gaseous MeCHO, name: acetaldehyde
functional: binary-encounter-Bethe (BEB) theory on Hartree-Fock orbitals with an ωB97M-V threshold
remark: not checked against measurements
total electron-impact ionization cross section at 12 eV: 0.163 Å²
total electron-impact ionization cross section at 15 eV: 0.485 Å²
total electron-impact ionization cross section at 20 eV: 1.56 Å²
total electron-impact ionization cross section at 30 eV: 3.58 Å²
total electron-impact ionization cross section at 50 eV: 5.50 Å²
total electron-impact ionization cross section at 70 eV: 6.09 Å²

gaseous AgCl⁻, doublet, anion of: silver monochloride
functional: ωB97X-D3(BJ)
Ag–Cl separation: 2.466 Å

surface reaction C2H6(a) → C2H5(a) + H(a) on the Si termination of hexagonal MoSi2(10-11)
functional: harmonic transition-state theory on optB88-vdW//rev-vdW-DF2
remark: the same calculation in rev-vdW-DF2 missed its lab check on barriers
log₁₀ of the forward rate constant kf (s⁻¹) at 200 °C: -3.6
log₁₀ of the forward rate constant kf (s⁻¹) at 300 °C: -1.1
log₁₀ of the forward rate constant kf (s⁻¹) at 400 °C: 0.6
300 °C reverse rate constant per site at unit coverages, log10(k/s⁻¹): -2.2
common logarithm of the reaction probability per molecule striking the surface from the gas at 300 °C: -12.5

amorphous InGaZnO4, O atom (bonded to 1 In, 1 Ga and 1 Zn; 3.10 Å from the defect) at an O vacancy (charge 0; the missing O was bonded to 1 In and 2 Ga; nearest metals Ga at 1.9 Å, In at 2.2 Å, Ga at 3.0 Å, In at 3.0 Å and Zn at 3.5 Å)
functional: HSE06 on r2SCAN geometries
remark: such values missed their lab check; a learned potential made the glass; includes a lasting rearrangement of the glass
C_Q(¹⁷O): 5.42 MHz